First-principles data

DFT (r2SCAN) run on Sc2TiC2 [C2/c, no. 15] (remark: doubtful) finished: electron-phonon resistivity at 300 K = 60.4 μΩ-cm
DFT-PBEsol run on La2Zn3NiAl2 [P3m1, no. 156] finished: electron-phonon resistivity at 300 K = 57.5 μΩ-cm
DFT (r2SCAN) run on TaZrCGe [P-6m2, no. 187] finished: electron-phonon resistivity at 300 K = 49.6 μΩ-cm
DFT-PBEsol run on Sr4Ag [Pm-3m, no. 221] finished: electron-phonon resistivity at 300 K = 17.5 μΩ-cm